{"compound": "BiSI", "space_group": "C2/m", "method": "r2SCAN+D3(BJ)", "average of the 3 shortest interatomic distances from the Bi site [Å]": 2.687}
{"compound": "BaAs2Bi", "space_group": "C2/m", "method": "r2SCAN", "average of the 3 shortest interatomic distances from the Bi site [Å]": 2.798}
{"compound": "Bi2S3", "space_group": "P21/c", "method": "r2SCAN+D3(BJ)", "average of the 3 shortest interatomic distances from the Bi site [Å]": 2.700}